{"formula": "free-standing TiS₃ monolayer with Nb at the Ti site", "xc": "DFT-HSE06", "remark": "not checked against measurements", "formation energy when neutral (from bcc Nb and hcp Ti) [eV]": 0.76}
{"formula": "rock salt-type AlN:Zn,Ti (8.33% Zn, 8.33% Ti, relative to all cations)", "case": "zero stress, one Al₄₀Zn₄Ti₄N₄₈ special quasirandom structure (SQS)", "xc": "DFT-r2SCAN", "remark": "the same calculation in r2SCAN+rVV10 missed its lab check", "relative energy with respect to the wurtzite phase [meV per formula unit]": 312.5}
{"formula": "gaseous [Zn(OiPr)2]2", "xc": "PBE0-D3(BJ)", "shortest centre–ligand Zn–O bond length [Å]": 1.794, "longest zinc-oxygen distance from centre to ligand [Å]": 1.936, "central Zn atomic charge from intrinsic atomic orbitals [e]": 1.46, "Bader charge of the central Zn atom [e]": 1.28, "distance between the two central atoms [Å]": 2.894}
{"formula": "H loss from C₂H₃Cl⁺ to give CH₂CCl⁺ in the gas phase", "case": "parent molecule: chloroethylene", "xc": "ωB97M-V//ωB97X-D3(BJ)", "remark": "not checked against measurements", "dissociation energy (T = 0 K) [eV]": 2.90}
{"formula": "amorphous In-Ga-Zn oxide (In:Ga:Zn = 10:1:1)", "case": "O atom (bonded to 4 In; 3.25 Å from the defect) at interstitial H (charge -1; as a hydroxyl; nearest metals In at 2.6 Å, In at 2.6 Å, In at 2.8 Å, In at 2.9 Å and In at 3.0 Å)", "xc": "HSE06 on r²SCAN geometries", "remark": "such values missed their lab check; a learned potential made the glass; it may ionize in a larger cell; metals trap two of the electrons, and in HSE06 such forms are almost never as stable as charge +1; includes a lasting rearrangement of the glass", "nuclear quadrupole coupling constant C_Q of ¹⁷O [MHz]": -1.55}
{"formula": "amorphous InGaZnO4 of low density (5.53 g/cm³)", "case": "O atom (bonded to 3 In and 1 Ga at 1.89 to 2.26 Å), defect-free, quenched sample 3", "xc": "HSE06 on r²SCAN geometries", "remark": "such values missed their lab check; a learned potential made the glass", "nuclear quadrupole coupling constant C_Q of ¹⁷O [MHz]": 2.17}
{"formula": "second transition state in the aqueous cleavage of the Si-O bond of Si(OSiH3)3-OH (a cluster model of SiO2) by HF with H3PO4", "case": "3 further explicit waters, etchant at 1 mol/L, its parts already together, associative path; at this point: H transfer", "xc": "ωB97M-V/SMD//B3LYP-D4", "Wiberg bond index of the Si–O bond to the leaving group": 0.65, "net atomic charge of the silicon centre from intrinsic atomic orbitals [e]": 1.90, "IAO atomic charge on the departing O atom [e]": -0.83}
{"formula": "the aqueous cleavage of the Zn-O bond of Zn(OH)(H2O)2-OIn(OH)2(H2O) (a cluster model of an oxide of In, Ga, Zn or Sn, such as IGZO or ITO) by HF", "case": "3 further explicit waters, etchant at 1 mol/L, a path on which the metal first binds the new group", "xc": "LC-ωPBE-D3(BJ)/SMD//B3LYP-D4", "remark": "this method missed its lab check; the metal has fewer neighbors than in many solids, so may react far more easily than its film; the metal may hold too few waters; ωB97M-V's barriers on metals are below measured ones; forms with a further bridge, which can be much lower, were left out", "activation free energy at 25 °C (largest rise from the reactants or any earlier minimum) [kJ/mol]": 33.3, "base-10 logarithm of the per-bond Eyring rate in s⁻¹ at 25 °C and an etchant concentration of 1 mol L⁻¹": 7.0}
{"formula": "wurtzite GaN with Zn on 33.3% of the cation sites and Nb on 16.7% of the cation sites", "case": "stress-free, one quasi-random Ga24Zn16Nb8N48 cell, single domain", "xc": "r²SCAN+rVV10", "remark": "this method missed its lab check", "d33 [pm/V]": 8.5, "d31 [pm/V]": -3.2, "d15 [pm/V]": -2.6, "clamped-film piezoelectric coefficient d33,f along c [pm/V]": 5.82}
{"formula": "gaseous GeH2Me", "case": "name: dihydrido(methyl)germanium", "xc": "ωB97M-V//ωB97X-D3(BJ)", "germanium 4p content of the orbital containing the added electron in the relaxed negative ion [%]": 66, "germanium 4s content of the orbital containing the added electron in the relaxed negative ion [%]": 18, "hydrogen 1s content of the orbital containing the added electron in the relaxed negative ion [%]": 10, "carbon 2p content of the orbital containing the added electron in the relaxed negative ion [%]": 5, "r.m.s. radius of the attached electron's orbital in the geometry-optimised anion [Å]": 1.8}
{"formula": "(2×2)-O_fcc/Ir(111) at θ_O = 0.25", "case": "surface Ir atom (bonded to O and 9 Ir, and to Mg of the adsorbate; 1.3 Å below the adsorbate-free surface's top heavy atom) beside intact adsorbed MgCp2, areal coverage of 0.98 per square nanometer", "xc": "r²SCAN ΔSCF on r²SCAN+rVV10 geometries", "remark": "its lab check passed, but had no case like this; partly dissociated, with a bond stretched by over 18%", "Ir 4f7/2 BE (vs. EF, one-point calibration to experiment) [eV]": 60.63, "iridium 4f7/2 core-electron binding energy shift (ΔCEBE) from the same level in the substrate [eV]": -0.18, "initial-state Ir 4f7/2 chemical shift referenced to the substrate signal [eV]": -0.28, "final-state term of ΔEB(Ir 4f7/2) relative to the substrate peak [eV]": 0.10}
{"formula": "molybdenum thermal ALD on the Mo(111) surface by alternating MoCl₄ and N₂H₄ pulses", "case": "doses: 10 Pa for 2 s then 100 Pa for 10 s, with 5 s purges", "xc": "a mean-field microkinetic model on optB88-vdW//rev-vdW-DF2 (worse than guessing on published processes)", "remark": "this model missed its lab check; saturation is unsure, as dense layers rebuild the surface; no growth of Mo, with solid MoN favoured; that may be false, as this functional puts deposition too far uphill", "net growth per cycle of molybdenum at a deposition temperature of 100 °C [atoms/nm²]": 0.00, "net growth per cycle of molybdenum at a deposition temperature of 200 °C [atoms/nm²]": 0.023}
{"formula": "mono-H-terminated Si(100)-(2×1) (one H bonded to each dimer atom)", "case": "etch step (*Ge)(*Si)(*SiH)SiH + H(g) → (*Ge)(*SiH)SiH2 + *Si• (H• breaking the Si-Si back bond; Ge in place of one of the site's Si neighbours), 1.18 nm² surface cell", "xc": "r²SCAN+rVV10", "remark": "not checked against measurements", "reaction energy from the separated reactants to the product [eV]": -1.02}
{"formula": "layer of atomic N on the Al-terminated RuAl(100) surface", "case": "9.8 at./nm² of N", "xc": "rev-vdW-DF2", "remark": "this method missed its lab check on pure metals", "mean adsorption energy per N atom (N taken from gaseous NH3 minus 3/2 H2, negative if exothermic) [eV]": 0.09}
{"formula": "V-for-W substitution in 4% biaxially tensile-strained freestanding monolayer 2H-WS₂", "xc": "DFT-HSE06", "most positive thermodynamically stable charge [e]": 0.00, "lowest stable charge state [e]": -1}
{"formula": "aqueous-phase [FeF(OH)(H₂O)₄]+", "case": "octahedral coordination, spin sextet", "xc": "B3LYP-D4/C-PCM with no outer waters", "Fe–F bond length [Å]": 1.859, "Fe–OH distance [Å]": 1.854, "shortest Fe–OH2 bond length [Å]": 2.125, "maximum Fe–O distance to coordinated water [Å]": 2.181}
{"formula": "dissociative electron attachment to gas-phase HNiPr₂ yielding H⁻ and (CH₃)₂CHNHC(CH₃)₂", "case": "parent molecule: diisopropylamine", "xc": "B2GP-PLYP-D3(BJ)//ωB97X-D3(BJ)", "remark": "not checked against measurements", "thermodynamic threshold energy at 0 K [eV]": 3.19}
{"formula": "indium gallium oxide (amorphous, 1 In per 1 Ga)", "case": "In atom (bonded to 6 O; 3.98 Å from the defect) at an O vacancy holding two H (charge 0; as two H on metals; the missing O was bonded to 2 In and 1 Ga; nearest metals Ga at 1.9 Å, In at 2.1 Å, In at 2.2 Å, Ga at 3.6 Å and In at 3.7 Å)", "xc": "DFT-r2SCAN", "remark": "such values missed their lab check, which had only other elements; a learned potential made the glass", "QCC C_Q for In-115 [MHz]": 232, "EFG asymmetry parameter η": 0.41}
{"formula": "indium zinc oxide (amorphous, 5 In per 1 Zn)", "case": "In atom (bonded to 5 O; to 6 O without the defect; 2.22 Å from the defect) at an O vacancy (charge +2; the missing O was bonded to 4 In; nearest metals In at 2.1 Å, In at 2.2 Å, In at 2.4 Å, In at 2.8 Å and In at 3.6 Å)", "xc": "HSE06 on r²SCAN geometries", "remark": "such values missed their lab check, which had only other elements; a learned potential made the glass; the sign means little, as η is near 1", "QCC C_Q for In-115 [MHz]": -258}
{"formula": "amorphous In-Ga-Zn-O (In:Ga:Zn = 5:1:3)", "case": "O atom (bonded to 1 In and 2 Zn at 1.87 to 2.15 Å), no defects, quench #2", "xc": "HSE06 on r²SCAN geometries", "remark": "such values missed their lab check; a learned potential made the glass", "nuclear quadrupole coupling constant C_Q of ¹⁷O [MHz]": 2.76}
{"formula": "clean copper (111) surface", "case": "reaction CF3C2H4SH → C3H4F3S* + H* (by C-H scission), 0.88 nm² supercell", "xc": "optB88-vdW//r²SCAN+rVV10", "remark": "not checked against measurements", "ΔE_rxn (separated reactants → adsorbed products, surface annealed) [eV]": -0.04}
{"formula": "NiSi", "sg": "Pnma, No. 62", "case": "vacancy-mediated Y diffusion, Ni sublattice, paired with V_Ni, lattice parameters b < a < c", "xc": "DFT-r2SCAN", "Bader atomic charge of yttrium in the transition-state configuration [e]": 1.58, "magnetic moment of Y at the transition state [μB]": 0.0, "saddle-point relaxation volume [Å³]": 17.9, "closest Y-Si contact in the saddle-point configuration [Å]": 2.66, "closest Y-Ni contact in the saddle-point configuration [Å]": 3.00}
{"formula": "chlorine adatom on GaAs(110) functionalized with one OH group at each top-layer gallium and one hydrogen atom at each top-layer arsenic", "case": "surface concentration 0.74E14 cm-2", "xc": "r²SCAN+rVV10", "remark": "a bond of the surface opens", "Bader charge on the adsorbate (net, positive for electron loss) [e]": -0.65, "vacuum level shift upon adsorption [eV]": -0.15, "absolute net spin population of the adsorbate from Hirshfeld analysis [μB]": 0.00}
{"formula": "a-HfO₂ (6.7 OH/nm²)", "case": "reaction O-H* + MoO2Br2 → O-MoO2Br* + HBr, 1.19 nm² supercell", "xc": "rev-vdW-DF2//r²SCAN+rVV10", "remark": "r2SCAN+rVV10 missed its lab check on barriers; one patch of a glass that a learned potential made", "energy barrier with respect to the adsorbed state [eV]": 0.81, "ETS relative to the separated reactants [eV]": -0.75}